Simulation summary

crystal; symmetry; case; functional; remark; result
F-covered Cu(111) at a coverage of 4.6 F atoms/nm², starting from the clean surface; -; reaction F(g) → F(surface), periodic surface cell, 0.66 nm² in area; RPBE//r2SCAN+rVV10; r2SCAN+rVV10 missed its lab check; mean ΔE_rxn from zero up to this coverage -3.42 eV
cubic Rh1 Si1; P2_13, no. 198; V_Si center; RPBE; the same calculation in r2SCAN missed its lab check on diffusion in compounds; E_f,eff (300 °C, stoichiometric composition) 1.02 eV
amorphous In-Ga-Zn oxide (In:Ga:Zn = 5:1:6); -; "O atom (bonded to 3 In and 1 Zn; 3.07 Å from the defect) at interstitial H (charge -1; as H on metal; nearest metals Zn at 1.7 Å, In at 2.0 Å, In at 2.8 Å, In at 3.0 Å and Zn at 3.1 Å)"; HSE06 on r2SCAN geometries; "such values missed their lab check; a learned potential made the glass; usually not the lowest form at this charge"; ¹⁷O QCC (C_Q) 1.44 MHz
gaseous TaF4(NCO)⁺; -; doublet, cation of: tetrafluoro(isocyanato)tantalum; ωB97X-D3(BJ); -; "distance from the Ta centre to the nearest ligand F atom 1.814 Å; maximum Ta–F distance (central atom to ligand) 1.824 Å; Ta–N separation 2.287 Å; smallest F–Ta–F bond angle 98 deg; largest F–Ta–F bond angle 121 deg; F-Ta-N bond angle (min.) 79 deg"
gaseous Ru(acac)(cod)⁺; -; triplet, cation of: (acetylacetonato)(1,5-cyclooctadiene)ruthenium; ωB97X-D3(BJ); -; zero-point energy 8.143 eV
solid Al2(C4H7O2)2(Et)4 (C4H7O2 has SMILES CC(=O)C(C)[O-]); -; crystalline molecular solid, P-1, 2 formula units per primitive unit cell, crystallographic disorder removed in the model; rev-vdW-DF2; -; "mean distance between bonded aluminum and oxygen atoms 1.980 Å; mean distance between bonded aluminum and carbon atoms 1.995 Å; shortest intermolecular oxygen–hydrogen contact distance 2.45 Å; smallest intermolecular H–H separation 2.16 Å; shortest intermolecular carbon–hydrogen contact distance 2.74 Å"
amorphous HfO2 with 6.7 OH per nm²; -; "reaction Ru(tmm)(CO)3 → Ru(tmm)(CO)2* + CO (Ru(tmm)(CO)3 = tricarbonyl(trimethylenemethane)ruthenium) at a full inhibitor layer of acetic acid (bound by AcOH + OH* → C2H3O2* + H2O; 6.7 per nm²), 1.19 nm² cell, gas at 10 Pa"; transition-state theory on optB88-vdW//r2SCAN+rVV10; "not checked against measurements; a structure isn't fully relaxed; a surface atom is drawn up, over an unknown barrier; from a constrained structure, not a true saddle; one patch of a glass that a learned potential made; other bonds change too; with estimated vibrations"; log10(k/s⁻¹) from the adsorbed state at 250 °C -29.9
the reaction cyclo[C(CH2CH3)CH2CH2CH2CH2]* → cyclo[C(CH2CH3)CH2CH2CH2CH]* + H* on Mo(110); -; -; r2SCAN+rVV10//rev-vdW-DF2; the same calculation in rev-vdW-DF2 missed its lab check; forward barrier Ea,fwd, referenced to the adsorbed reactant 0.16 eV
a-InGaZnO4 (cooling rate 270 K/ps); -; "O atom (bonded to 2 Ga and 1 Zn; 3.64 Å from the defect) at an O vacancy (charge +2; the missing O was bonded to 1 In and 2 Ga; nearest metals Ga at 2.1 Å, In at 2.2 Å, Ga at 2.4 Å, Zn at 3.0 Å and Ga at 3.0 Å)"; LAK on r2SCAN geometries; "such values missed their lab check; a learned potential made the glass; includes a lasting rearrangement of the glass"; ¹⁷O QCC (C_Q) 4.69 MHz
the gas-phase reaction MoO(NH2)4 → MoO(NH2)3 + NH2; -; -; CCSD(T)//PBE0-D3(BJ); not checked against measurements; bond dissociation enthalpy at 298 K 219.2 kJ/mol
a-Si3N4 with 4.3 NH2/nm² and 4.3 NH/nm²; -; "reaction N-H* + Hf(OiPr)4 → N-Hf(OiPr)3* + iPrOH (Hf(OiPr)4 = tetraisopropoxohafnium) at a full inhibitor layer of acetylacetone (enol) (bound by Hacac + NH2* → C5H7O2* + NH3; 3.4 per nm²), surface cell area 1.16 nm², p = 10 Pa"; transition-state theory on optB88-vdW//r2SCAN+rVV10; "not checked against measurements; crowded by its periodic images; from a constrained structure, not a true saddle; its edge-sharing tetrahedra may be unusually reactive; one patch of a glass that a learned potential made; the final products' energy is unknown; the slab has a lower form; with estimated vibrations"; "log10 of the site-normalised net rate (s⁻¹) at 150 °C, parallel reactions not considered -54.0; log10 of the site-normalised net rate (s⁻¹) at 250 °C, parallel reactions not considered -44.4; log10 of the site-normalised net rate (s⁻¹) at 350 °C, parallel reactions not considered -38.3"
pristine AlN(10-10); -; "Cl atom (in ClH2Si; bonded to Si, and to Al of the surface) of reacted SiH2Cl2 (split into ClH2Si (on Al and N) and Cl (on Al)), at a coverage of 1.08/nm²"; r2SCAN ΔSCF on r2SCAN+rVV10 geometries; "not checked against measurements; other products may be lower"; "Cl 2p3/2 binding energy shift relative to Cl bonded to Si in gas-phase SiH2Cl2 -1.43 eV; Cl 2p3/2 XPS shift due to initial-state effects, relative to Si-bound Cl in SiH2Cl2 vapor 0.20 eV; Cl 2p3/2 BE shift due to final-state effects, referenced to Cl bound to Si in SiH2Cl2 vapor -1.63 eV"
free pair of neutral arsenic and indium atoms; -; most stable electronic state found, E = 0 for the dissociated atoms; scalar-relativistic MP2; not checked against measurements; "pair interaction energy at an interatomic distance of 0.4 Å 4678.3 eV; pair interaction energy at an interatomic distance of 0.8 Å 481.4 eV; pair interaction energy at an interatomic distance of 0.9 Å 293.2 eV; pair interaction energy at an interatomic distance of 1 Å 178.6 eV; pair interaction energy at an interatomic distance of 1.1 Å 110.4 eV; pair interaction energy at an interatomic distance of 1.2 Å 69.39 eV"
gaseous MoO2F2; -; name: difluorodioxomolybdenum; ωB97M-V//ωB97X-D3(BJ); not checked against measurements; "vertical ionisation energy (VIE) 12.47 eV; adiabatic IE 12.10 eV; EA_vert 1.20 eV; adiabatic electron affinity 2.19 eV; vertical photodetachment energy of the anion 2.98 eV"
fluorine replacing one titanium atom 4.5 Å below the silicon-terminated (021) face of C49-TiSi2; -; axes a < c < b, F relaxes off the site; RPBE on rescaled rev-vdW-DF2 geometries; "the same calculation in rev-vdW-DF2 missed its lab check on pure metals; the real surface would probably be partly covered by its own adatoms"; reaction energy for substituting F for Ti, consuming HF(g) and yielding ½ H2(g) and Ti(s) 4.33 eV
one Na atom on free-standing monolayer 1H-MoSe2 with two Se vacancies, one in each face and as close as they can be; -; -; RPBE on r2SCAN+rVV10 geometries; the same calculation in r2SCAN+rVV10 missed its lab check; "adsorption energy at the most stable site, relative to the isolated atom (positive = bound) 1.66 eV; saddle-point energy for permeation relative to the free atom 2.82 eV; energy relative to an adatom on the pristine sheet at its deepest site -1.11 eV; ETS for penetration vs. adatom on the pristine sheet 3.36 eV"
cubic Al; Fm-3m, no. 225; under (111)[1-10] shear, all other stress components relaxed; PBEsol; -; "true (Cauchy) shear stress when sheared by 1.4% 0.42 GPa; true (Cauchy) shear stress when sheared by 3.5% 1.05 GPa; true (Cauchy) shear stress when sheared by 7% 2.09 GPa; true (Cauchy) shear stress when sheared by 10.5% 2.89 GPa; true (Cauchy) shear stress when sheared by 14% 3.42 GPa"
missing oxygen atom in amorphous In-Ga-Zn oxide with In, Ga and Zn in the atomic ratio 3:2:1; -; sample mean; HSE06 (relaxed in HSE06) + transition-state theory with r2SCAN prefactors; "a learned potential made the glass; not checked against measurements"; "log10 of the defect diffusivity in cm²/s, charge +2, 100 °C -19.4; log10 of the defect diffusivity in cm²/s, charge +2, 200 °C -15.5; log10 of the defect diffusivity in cm²/s, charge +2, 300 °C -13.0; log10 of the defect diffusivity in cm²/s, charge +2, 400 °C -11.2"
α-quartz SiO2; P3221; Zn on Si's site; HSE06; -; emission linewidth at room temperature for electron capture by the -1 charge state 0.74 eV
decomposition step of surface-bound cyclic CCH(O)CH2CH2CCHCHCH to cyclic C(O)CCHCHCHCCH2CH2 plus adsorbed H on Rh(211); -; -; harmonic transition-state theory on optB88-vdW//rev-vdW-DF2; the same calculation in rev-vdW-DF2 missed its lab check on barriers; "log10 of the forward rate constant in s⁻¹ at 200 °C 8.3; log10 of the forward rate constant in s⁻¹ at 300 °C 9.3; log10 of the forward rate constant in s⁻¹ at 400 °C 10.0; log10 of the reverse rate coefficient in s⁻¹ per surface site at 300 °C, for unit coverages of the reacting species 5.7"
bare Ru(0001); -; "reaction [C4H7O]* + Hf(NEtMe)4 → NEtMe* + [C4H7O]Hf(NEtMe)3* (Hf(NEtMe)4 = tetrakis(ethylmethylamido)hafnium) at a full inhibitor layer of butanal (bound by butanal → C4H7O* + ½ H2; 3.8 per nm²), 1.57 nm² cell, gas at 10 Pa"; transition-state theory on r2SCAN+rVV10; "not checked against measurements; a product has no bond to the surface, and might desorb; from a constrained structure, not a true saddle; the product can fall back, so it assumes a further step that takes 1 s; with estimated vibrations"; "log10 of the site-normalised net rate (s⁻¹) at 150 °C, parallel reactions not considered -19.8; log10 of the site-normalised net rate (s⁻¹) at 250 °C, parallel reactions not considered -19.7; log10 of the site-normalised net rate (s⁻¹) at 350 °C, parallel reactions not considered -19.7"
gas-phase ion-pair formation e⁻ + TiF4(NHMe2) → TiF3(NHMe2)⁺ + F⁻ + e⁻; -; -; B2GP-PLYP-D3(BJ)//ωB97X-D3(BJ); not checked against measurements; thermodynamic threshold energy at 0 K 8.83 eV
antiparallel bilayer SnSe2 with AbC AcB stacking; -; with +2% biaxial strain applied, stacking notation starts at the bottom, capitals mark anions; optB86b-vdW; not checked against measurements; "VBM energy with the top-side vacuum level set to zero -6.156 eV; E_CBM w.r.t. the vacuum above the top surface -5.554 eV"
aqueous cleavage of the Si-O bond of Si(OH)2-O in the ring Si(OH)2O(Si(OH)2O) (a cluster model of strained SiO2) by water; -; extra explicit H2O: 3, medium: pure water, mechanism: associative; r2SCAN-D4/SMD//B3LYP-D4; "this method missed its lab check; the change with temperature is unreliable"; "per-bond log10 TST rate (rate in s⁻¹) in water alone at T = 80 °C 10.2; per-bond log10 TST rate (rate in s⁻¹) in water alone at T = 160 °C 9.4"